Calculated properties

Ta₃SiGe₄ [#215] / DFT (LDA) (remark: doubtful: it includes the strain energy of another functional's geometry) / heat of formation: 0.9 eV atom⁻¹
ordered Cs₀.₇₅Na₀.₂₅Te [#71] / DFT-PBEsol / lowest zone-center optical phonon frequency (negative if imaginary): -32.30 cm^-1
NiAgCu₅ [#160] / r²SCAN+rVV10 / magnetic moment per atom: 0.0 μB per atom
Ta2Te3 [C2/m], sheet, 1 layer / HISS / work function: 5.0 eV
CuIn₂PSe₂ [#119], (1 0 0) surface plane, d_slab = 8.2 Å / DFT-PBEsol / electron affinity (EA): 4.4 eV
Ta₄C₂SbAs [#187], Si_As, 1/4 substitution / DFT-r2SCAN / electronic DOS in a window of about ±0.4 eV centered on the Fermi energy: 0.348 states/eV per atom
D022 tantalum trialuminide [#139], Re_Ta, 1/9 substitution / DFT-PBEsol / ΔE_sub: 0.9 eV
La₅P₄S [#12], As_P (site 1 of 2), 1/12 substitution / DFT-r2SCAN / unit-cell parameter a: 7.396 Å / cell length b: 21.38 Å / cell length c: 4.275 Å / ⟨d⟩ from the doped site to its 6 NNs: 3.056 Å / ΔV/V (per-atom volumes): 0.465 %
Y₃Sc₄N₇ [#166] / DFT-r2SCAN / unit-cell parameter a: 3.305 Å / cell length c: 56.66 Å
tetragonal strontium molybdate, H_O, 12.5% H-doped / r²SCAN+SOC (remark: doubtful: differences from other cells or methods may come from unequal k-meshes, smearings or other settings) / largest single-site spin moment (m_max): 0.740 μB
YSeF [P63/mmc] / DFT (LDA) (remark: doubtful: it includes the strain energy of another functional's geometry) / heat of formation: -3.0 eV atom⁻¹
Cu₂CoRhAl₇ [#5] / DFT-r2SCAN / mean nearest-neighbour (NN) distance of cobalt for a coordination number of 10: 2.591 Å / mean nearest-neighbour (NN) distance of rhodium for a coordination number of 10: 2.617 Å
CdHg2ZnS4 [I-42m], (100) surface, 14.3 Å film / HISS+SOC / calculated lowest direct band-gap energy E_dir: 2.090 eV
marcasite-type osmium ditelluride, (0 1 0) surface plane, d_slab = 6.4 Å / DFT-HSE06 / calculated E_gap: 0.6 eV
RuRh₃ [#123], (1 1 0) surface plane, d_slab = 5.7 Å / SevenNet-0 (machine-learned potential) / surface energy σ: 2.1 J/m²
ScHfCoZn [#99] / DFT-PBEsol / unit-cell parameter a: 3.170 Å / cell length c: 6.509 Å
CaSn₂S₅ [#59], V_S⁰ (4-fold site), 32-atom supercell, elemental reference states / PET-OMat-S+D3(BJ) (machine-learned potential) / formation enthalpy: 1.7 eV
ordered MoS₀.₅Se₁.₅ [#25] / GW (G₀W₀@r²SCAN) / calculated maximum bandgap in the neighbourhood of the Fermi energy: 1.213 eV / calculated energy gap between occupied and unoccupied states: 1.213 eV
Fe₂Ir₅Ni₂ [#12] / DFT-HSE06 (remark: not the ground state; doubtful: it includes the strain energy of another functional's geometry) / heat of formation: -0.1 eV atom⁻¹
Ta₂Pt₄Ni₃, (001) slab, roughly 8 angstroms thick, using the ordered phase's crystallographic axes, outermost nickel atoms replaced by palladium / v2-sregTM / work function: 4.7 eV
SrCu₃ [#12], Nᵢ⁰, Sr-rich environment, 36 atoms per supercell / DFT-HSE06 (remark: doubtful: it includes the strain energy of another functional's geometry) / formation enthalpy: 0.3 eV
Pb₃Bi₂S₆ [#2], V_S⁰ (site 7 of 7), 44-atom supercell, elemental reference states / PET-OMAD-S (machine-learned potential) / formation enthalpy: 1.8 eV
TaW₂Mo₄ [#8], (0 1 0) surface plane, d_slab = 6.3 Å / DFT-HSE06 / electronic DOS in a window of about ±0.2 eV centered on the Fermi energy: 0.646 states/eV per atom
Ba₂Hf₃O₈ [#12], (1 1 0) surface plane, d_slab = 17.1 Å / DFT-PBEsol / electron affinity (EA): 1.4 eV
TiAuZn₂ [#225], (1 1 0) surface plane, d_slab = 4.4 Å / DFT-r2SCAN / surface energy σ: 1.2 J/m²
InAu2Sb [R-3m], (11-20) surface, 8.3 Å film / DFT-PBEsol / work function: 4.6 eV
BeCd₂Hg₂S₅ [#1] / evGW0@r²SCAN / calculated E_gap: 1.9 eV
HfSHBr [#160], 2D form, 1L / MACE-MPA-0+D3(BJ) (machine-learned potential) / heat of formation: -1.3 eV atom⁻¹
AgSbSe₃ [#12], (1 0 0) surface plane, d_slab = 20.4 Å / HSE12s (remark: doubtful: it includes the strain energy of another functional's geometry) / surface energy σ: 0.3 J/m²
Zr4Ta2Si5 [C2/m] / SCAN (remark: doubtful: it includes the strain energy of another functional's geometry) / heat of formation: -0.4 eV atom⁻¹
CoNiSn4 [R-3m] / PET-OMat-S (machine-learned potential) / elastic constant C44: 38.85 GPa / Poisson's ratio νH in the Hill approximation: 0.331 / polycrystalline longitudinal sound velocity: 3.942 km/s / shear sound speed (polycrystalline): 1.981 km/s / elastic Debye temperature θD: 243.1 K
Sc₄Ga₂Ge₃O₁₅ [#9] / DFT-r2SCAN / mean nearest-neighbour (NN) distance of scandium for a coordination number of 6: 2.108 Å / mean nearest-neighbour (NN) distance of gallium for a coordination number of 6: 2.014 Å